First-principles data

a free-standing (100) film of 9 cation layers cut from anatase (I41/amd) TiO2, bare; r²SCAN on r²SCAN+rVV10 geometries (remark: not checked against measurements); surface energy per unit area (mean of both faces) 0.80 J/m2; absolute vacuum-level difference between the two surfaces 0.01 eV
HfZrO₄ (HZO) in Pc, no. 7, (C_O + C_O) complex, polar orthorhombic phase, Hf and Zr in alternate (001) planes, charge +2, on the O site with 2 Hf at 2.04 to 2.13 Å and 1 Zr at 2.17 Å and the O site with 2 Hf at 2.04 to 2.14 Å and 1 Zr at 2.17 Å, atom: C with 1 C at 1.25 Å, 2 Hf at 2.31 to 2.39 Å and 1 Zr at 2.60 Å, part of the defect; PBEsol ΔSCF on r²SCAN geometries (remark: such values missed their lab check); ΔEB(C 1s) relative to C_O (q = -2) 4.26 eV
layer of Al adatoms on the Al-terminated (100) surface of RuAl, 1.07 nm² cell; RPBE//rev-vdW-DF2 (remark: not checked against measurements); adlayer formation energy per adsorbate at 0.9/nm², with bulk Al as the reference state 0.73 eV; adlayer formation energy per adsorbate at 13.0/nm², with bulk Al as the reference state 0.05 eV
Cl on O's site in amorphous In-Ga-Zn oxide (In:Ga:Zn = 3:2:1); DD-PBE0 (remark: a learned potential made the glass; not checked against measurements; some of its traps are shallow in r2SCAN, and may ionise in a larger cell); SD of the (+1/-1) CTL over sites 0.35 eV
ZnInGaO₄ (indium gallium zinc oxide) in R3m, no. 160, point defect As_Zn, ordered model, charge +3; HSE06 (remark: its small supercell probably lowers the symmetry); on-site IFC of As (softest axis) 40.4 eV/Å²; middle eigenvalue of the on-site force-constant matrix of As 50.8 eV/Å²; maximum principal value of the onsite force-constant tensor Φii of the arsenic atom 51.0 eV/Å²
clean Si(001)-2×1, reaction B2H6(g) → BH3* + BH3* (dissociative adsorption; the two halves go to opposite ends of two neighbouring dimers) at whichever two nearby dimer atoms give the lowest path (bare Si and bare Si), 2.36 nm² cell; transition-state theory on rev-vdW-DF2//r²SCAN+rVV10 (remark: r2SCAN+rVV10 missed its lab check on barriers); decadic logarithm of the kinetic constant in 1/s for an intermediate crossing the barrier at 800 °C 10.1; decadic logarithm of the kinetic constant in 1/s for an intermediate crossing the barrier at 1000 °C 10.7
gaseous IrF2(OH)⁺, doublet, cation of: difluoro(hydroxo)iridium; ωB97X-D3(BJ); ZPVE 0.518 eV; lowest harmonic vibrational frequency 172 cm^-1; ω_max (harmonic) 3602 cm^-1
gaseous CFClI, name: chlorofluoroiodomethyl radical; B2GP-PLYP-D3(BJ)//ωB97X-D3(BJ); IP_ad 7.85 eV
aqueous oxidation of the Si-H bond of SiH(SiH3)2-H (a cluster model of silicon) by H2O2 with H3O⁺, 3 further explicit waters, etchant at 1 mol/L, its parts already together, one-step oxidation; DLPNO-CCSD(T)/CBS//B3LYP-D4 plus ωB97M-V/SMD solvation (remark: this method missed its lab check); overall free-energy barrier ΔG‡ (25 °C, largest climb from the reactants or any earlier minimum) 132.0 kJ mol⁻¹; log10 of the per-bond transition state theory rate in s⁻¹ at 25 °C with 1 M preformed etchant complex -10.3
SiC in P63mc, V on Si's site at the C core of the basal 90° Shockley partial, 4H polytype, Burgers vector 1/3⟨1-100⟩, line along ⟨11-20⟩, glide plane (0001), core structure: glide set, with the double-period reconstruction, one defect per 12.3 Å of line; dielectric-dependent r²SCAN hybrid on r²SCAN geometries (remark: the same calculation in r2SCAN missed its lab check in Si); segregation energy to the dislocation for charge state 0, sign chosen so that positive means attraction 0.90 eV
adsorbate-free Rh (111) facet, F atom (bonded to 2 Rh of the surface) of reacted ClF3 (split into Cl (on Rh) and 3 × F (on Rh)), coverage 1.01 per nm²; RPBE ΔSCF on r²SCAN+rVV10 geometries (remark: its lab check passed, but had no case like this; other products may be lower); F 1s binding energy (referenced to the Fermi level, calibrated to one measured line) 682.51 eV
layer of N adatoms on the (110) surface of NiAl with mixed Al-Ni termination, 0.94 nm² cell; rev-vdW-DF2 (remark: the surface itself rearranges; lies above a mixture of thinner and denser layers in rev-vdW-DF2); φ (coverage 8.5 nm⁻²) 4.79 eV; mean net charge per adsorbate from Bader analysis, coverage 8.5 per nm² -1.84 e
HF-induced Si–O scission in the Si(SiH₃)₃-OH cluster model of silicon under aqueous conditions, 3 further explicit waters, etchant at 1 mol/L, associative path; ωB97M-V/C-PCM//B3LYP-D4 (remark: this method missed its lab check); overall free-energy barrier ΔG‡ (25 °C, largest climb from the reactants or any earlier minimum) 79.8 kJ mol⁻¹; decadic logarithm of the Eyring–Polanyi rate per bond in s⁻¹ at 25 °C with etchant at 1 mol dm⁻³ -1.2
methyl-terminated OSG (SiCOH) with Me/Si ≈ 0.33 (Si₃₀C₁₀O₅₅H₃₀ cell), one HF molecule, at one cell's bottleneck, centred 2.55 Å from the nearest atom of the undisturbed glass, closest contact H to O 2.01 Å; transition-state theory on r²SCAN+rVV10 (remark: not checked against measurements; the glass is a bond-switching model; may hold only below about 10^3 Pa; a lower path may be missing; uncertain by an order of magnitude or more; a real film may be far more permeable); cell-specific log10 permeability (mol/(m s Pa), dilute gas, T = 25 °C) -10.5
pre-reaction complex of the gas-phase ligand exchange GeCl₄ + Al(C₂H₅)₃ → GeCl₃CH₂CH₃ + Al(C₂H₅)₂Cl, singlet; r²SCAN-D4//ωB97X-D3(BJ) (remark: not checked against measurements); H(298 K) − ΣH(free reactants, 298 K) -20.1 kJ mol⁻¹
amorphous Si3N4 with 4.3 NH2 and 4.3 NH per nm², dimethylbis(methylcyclopentadienyl)hafnium adsorbed, 2.33 nm² cell; r²SCAN+rVV10 (remark: one patch of a glass that a learned potential made; the slab has a lower form); adsorption-induced change in cell dipole moment, positive with the positive end outward -0.26 e Å; ZPVE contribution to the adsorption energy 0.02 eV; entropy change on adsorption (harmonic approximation, 250 °C, 1 bar) -191 J/(mol K)
Ru₂Al₃ intermetallic in I4/mmm, no. 139, 0.2 at.% excess Al; RPBE + transition-state theory with r²SCAN vibrations (remark: the same calculation in r2SCAN missed its lab check on diffusion in compounds; uses lower magnetic states in which it wasn't relaxed; a lower path may exist); activation energy for net-transport (non-tracer) diffusion of Al along the c axis at 300 °C 3.34 eV; log₁₀ of the c-axis Al diffusivity for net mass transport (not the tracer diffusivity) in cm²/s at 100 °C -49.1; log₁₀ of the c-axis Al diffusivity for net mass transport (not the tracer diffusivity) in cm²/s at 300 °C -33.4; log₁₀ of the c-axis Al diffusivity for net mass transport (not the tracer diffusivity) in cm²/s at 400 °C -29.0
SiMeCl3 adsorbed on amorphous HfO2 with 6.7 OH per nm², coverage 0.84 per nm², intact; r²SCAN+rVV10 (remark: one small patch, and a learned potential made the glass; at best metastable, as a reacted form is lower in r2SCAN+rVV10; a bond of the surface opens); shortest bond from adsorbate Cl to surface Hf 2.76 Å; shortest bond from adsorbate Si to surface O 1.64 Å; shortest H-bond distance r(H···Cl), surface O-H donor 2.20 Å; largest change in d(Si–Cl) from the free to the adsorbed molecule 0.303 Å; largest change in d(Si–C) from the free to the adsorbed molecule 0.017 Å; largest change in d(C–H) from the free to the adsorbed molecule -0.003 Å
the gas-phase dissociation GeMe3(NCO) → GeMe3 + NCO; ωB97M-V//ωB97X-D3(BJ) (remark: not checked against measurements); bond dissociation energy D_0 4.52 eV
WOCl₄ (tungsten oxytetrachloride) in I4, no. 79; RPBE//rev-vdW-DF2 (remark: not checked against measurements; has imaginary modes); harmonic ΔGf(200 °C) with respect to W(s), O₂(g, 1 bar) and Cl₂(g, 1 bar) -0.788 eV atom⁻¹; harmonic ΔGf(300 °C) with respect to W(s), O₂(g, 1 bar) and Cl₂(g, 1 bar) -0.723 eV atom⁻¹; harmonic ΔGf(400 °C) with respect to W(s), O₂(g, 1 bar) and Cl₂(g, 1 bar) -0.659 eV atom⁻¹
TiN(100) clean surface, reaction MoO2Cl* → MoO2* + Cl* (further dissociation; following MoO2Cl2 → MoO2Cl* + Cl*; the grafted Mo is bonded to one N and one Ti of the surface), 1.16 nm² cell; r²SCAN+rVV10 (remark: not checked against measurements); ΔEr to the product at the lowest-energy site found 0.37 eV
bare W(110), reaction [C5H14NSi]* + Mo(MeCp)(CO)2(NO) → MeCp* + [C5H14NSi]Mo(CO)2(NO)* (Mo(MeCp)(CO)2(NO) = dicarbonyl(methylcyclopentadienyl)(nitrosyl)molybdenum) at a full inhibitor layer of (dimethylamino)trimethylsilane (bound by SiMe3(NMe2) → SiC5H14N* + ½ H2; 2.0 per nm²), 1.48 nm² cell; r²SCAN+rVV10 (remark: not checked against measurements; from a constrained structure, not a true saddle); ΔETS (vs. separated reactants) 2.86 eV; activation barrier from the adsorbed state 3.44 eV
bare (110) face of molybdenum, reaction imidazole → N2C3H3* + H* (by N-H scission), 1.12 nm² cell, gas at 10 Pa; transition-state theory on rev-vdW-DF2//r²SCAN+rVV10 (remark: this method missed its lab check on sticking probabilities; with estimated vibrations); log10 of the net rate per site in s⁻¹ at 150 °C, for this reaction in the absence of competing ones 3.8; log10 of the net rate per site in s⁻¹ at 250 °C, for this reaction in the absence of competing ones 4.4; log10 of the net rate per site in s⁻¹ at 350 °C, for this reaction in the absence of competing ones 4.4; log10 of the net rate per site in s⁻¹ at 450 °C, for this reaction in the absence of competing ones 4.4
bond scission of adsorbed CH₃N(C)CH₂CH(CH₃)O that gives CH₃N(C)CH₂CH(CH₂)O* and H* on nickel (111); harmonic transition-state theory on optB88-vdW//rev-vdW-DF2 (remark: the same calculation in rev-vdW-DF2 missed its lab check on barriers); log10 of the forward rate coefficient in s⁻¹ at 200 °C 0.3; log10 of the forward rate coefficient in s⁻¹ at 300 °C 2.4; log10 of the forward rate coefficient in s⁻¹ at 400 °C 4.0; log10 of the reverse reaction rate per site in s⁻¹ at unit coverages and 300 °C 7.2